Simulation summary

With MS0, we obtain for Re2MoS4Se2 in P-6m2 a D(E) averaged from about 0.2 eV below to about 0.2 eV above E$_{F}$ of 0.550 states/eV per atom, a spin polarization near the Fermi level of 13.01 % and a maximum local spin moment of 0.256 μB.
Calculations on Ge2 Hf1 in Cmcm, orthorhombic with DFT (r2SCAN) yield a D(E) averaged from about 0.2 eV below to about 0.2 eV above E$_{F}$ of 0.269 states/eV per atom.
Calculations on Cd1 Mg2 Pt1 Sr1 in I4mm, tetragonal with DFT (PBEsol) yield a D(E) averaged from about 0.2 eV below to about 0.2 eV above E$_{F}$ of 0.501 states/eV per atom, a shear modulus (VRH average) of 19.46 GPa, a Young's modulus (Voigt–Reuss–Hill average) of 51.50 GPa, an elastic tensor component C$_{11}$ of 64.59 GPa, an elastic tensor component C$_{12}$ of 36.09 GPa and an elastic tensor component C$_{13}$ of 40.54 GPa.
With DFT (r2SCAN), we obtain for Ir1 N1 Ti2 in R$\bar{3}$m, rhombohedral a D(E) averaged from about 0.2 eV below to about 0.2 eV above E$_{F}$ of 0.675 states/eV per atom, an average v$_{F}$ of 3.981 10⁵ m/s, a polarization-averaged intraband plasma energy of 5.333 eV, an intraband plasma frequency ω$_{p}$ (E ∥ ab) of 6.138 eV, a direction-averaged resistivity scaling figure of merit (ρ$_{0λ}$) of 8.130 10⁻¹⁶ Ω m² and an in-plane ρ$_{0}$ × λ (⊥ c) of 6.281 10⁻¹⁶ Ω m².
With hybrid DFT (HSE06), we obtain for Cu1 Lu1 Y2 in P4/mmm, tetragonal (keeping the LaY$_{2}$Cu lattice) a D(E) averaged from about 0.2 eV below to about 0.2 eV above E$_{F}$ of 0.867 states/eV per atom and an average v$_{F}$ of 3.187 10⁵ m/s.
With DFT-LDA, we obtain for Al4 Ti5 Y1 in P4/mmm, tetragonal a D(E) averaged from about 0.2 eV below to about 0.2 eV above E$_{F}$ of 1.051 states/eV per atom.
Calculations on B2 Ir1 La1 Ru1 in I$\bar{4}$m2, tetragonal with DFT (r2SCAN) yield a D(E) averaged from about 0.2 eV below to about 0.2 eV above E$_{F}$ of 0.245 states/eV per atom, a polarization-averaged intraband plasma energy of 2.942 eV, an intraband plasma frequency ω$_{p}$ (E ∥ ab) of 3.040 eV, an ω$_{p}$ ∥ c of 2.737 eV, a direction-averaged resistivity scaling figure of merit (ρ$_{0λ}$) of 30.30 10⁻¹⁶ Ω m² and an in-plane ρ$_{0}$ × λ (⊥ c) of 28.79 10⁻¹⁶ Ω m².
Calculations on TiTa2CN2 in P3m1 with PBEsol+SOC yield a D(E) averaged from about 0.2 eV below to about 0.2 eV above E$_{F}$ of 0.544 states/eV per atom, a maximum local spin moment of 0.381 μB and a max. abs. orbital moment on a single atom of 0.013 μB.
With DFT-LDA, we obtain for Al5 Ru1 in Pmmm, orthorhombic a D(E) averaged from about 0.2 eV below to about 0.2 eV above E$_{F}$ of 0.403 states/eV per atom.
With rMS-RPBEl, we obtain for Co1 In1 Sn4 in P4/mmm, tetragonal a D(E) averaged from about 0.2 eV below to about 0.2 eV above E$_{F}$ of 0.641 states/eV per atom.
Calculations on Cu3 Pd1 in Cmcm, orthorhombic with SG4 yield a D(E) averaged from about 0.2 eV below to about 0.2 eV above E$_{F}$ of 0.342 states/eV per atom.
Calculations on In1 Ir4 Y1 in F$\bar{4}$3m, cubic (keeping the YNi$_{4}$In lattice) with hybrid DFT (HSE06) yield a D(E) averaged from about 0.2 eV below to about 0.2 eV above E$_{F}$ of 0.556 states/eV per atom.
Calculations on Au1 Cu1 Sn1 in I4/mmm, tetragonal (uniaxially strained by +4.5% along [110]) with DFT (r2SCAN) yield a D(E) averaged from about 0.2 eV below to about 0.2 eV above E$_{F}$ of 0.302 states/eV per atom and a uniaxial stress (+ tensile, − compressive) of 2.479 GPa.
Calculations on Pt3 S1 Se4 Te1 in P3m1, trigonal (biaxially strained by +2% in the (0001) plane, cell otherwise fixed) with MS0 yield a D(E) averaged from about 0.2 eV below to about 0.2 eV above E$_{F}$ of 0.205 states/eV per atom.
With HISS, we obtain for Cu1 Ru1 Zn1 Zr1 in Pmmm, orthorhombic a D(E) averaged from about 0.2 eV below to about 0.2 eV above E$_{F}$ of 0.521 states/eV per atom and an average v$_{F}$ of 4.504 10⁵ m/s.
With DFT (r2SCAN), we obtain for Co3 Si4 V1 in R3, rhombohedral a D(E) averaged from about 0.2 eV below to about 0.2 eV above E$_{F}$ of 0.880 states/eV per atom.
With rVV10, we obtain for Re1 Se1 Te1 in P3m1, trigonal a D(E) averaged from about 0.2 eV below to about 0.2 eV above E$_{F}$ of 0.769 states/eV per atom and an average v$_{F}$ of 3.545 10⁵ m/s.
Calculations on ordered Nb$_{0.5}$Ta$_{0.5}$SiC$_{2}$ in P3m1, trigonal with DFT-LDA yield a D(E) averaged from about 0.2 eV below to about 0.2 eV above E$_{F}$ of 0.395 states/eV per atom.
Calculations on C1 Sn1 Ti2 in R3m, rhombohedral (keeping the Ti$_{2}$GaC lattice) with vdW-DF2 yield a D(E) averaged from about 0.2 eV below to about 0.2 eV above E$_{F}$ of 0.448 states/eV per atom and an average v$_{F}$ of 4.404 10⁵ m/s.
With DFT (PBEsol), we obtain for Cu4 Rh1 Sc1 in F$\bar{4}$3m, cubic a D(E) averaged from about 0.2 eV below to about 0.2 eV above E$_{F}$ of 0.680 states/eV per atom, a shear modulus (VRH average) of 62.77 GPa, a Young's modulus (Voigt–Reuss–Hill average) of 166.8 GPa, an elastic tensor component C$_{11}$ of 251.7 GPa, an elastic tensor component C$_{12}$ of 117.9 GPa and an elastic tensor component C$_{44}$ of 60.18 GPa.
With HISS, we obtain for Au1 Nb3 in Pm$\bar{3}$n, cubic ((111) biaxial strain, ε = +1.5%) a D(E) averaged from about 0.2 eV below to about 0.2 eV above E$_{F}$ of 1.107 states/eV per atom, an E$_{strain}$ of 5.396 meV/atom and an average in-plane stress (tensile positive) of 3.561 GPa.
With AM05, we obtain for Bi4 La3 Y1 in Cmmm, orthorhombic a D(E) averaged from about 0.2 eV below to about 0.2 eV above E$_{F}$ of 0.147 states/eV per atom.
Calculations on SrCo2GeP in I4mm with PBEsol+SOC yield a D(E) averaged from about 0.2 eV below to about 0.2 eV above E$_{F}$ of 0.572 states/eV per atom.
Calculations on PdAuSn4 in P4/mmm with OFR2 yield a D(E) averaged from about 0.2 eV below to about 0.2 eV above E$_{F}$ of 0.379 states/eV per atom.